DFT results

With PBEsol, we obtain for Co₄Ga₂InRu (space group I4/mmm) (remark: doubtful: the cell and its end members may not have kept one structure) a mixing energy relative to RuCo₄Ga₃ and RuCo₄In₃ in the P4/mmm structure of 27.27 meV atom⁻¹.